Calculated properties

When a (11-20) slab of trigonal Hf10Ga6N (space group P-31m) (7.9 Å film) is calculated with r²SCAN, the mean nearest-neighbor separation is 2.528 Å, the slab thickness between the outermost nuclei is 6.973 Å and the shortest interatomic contact is 2.219 Å.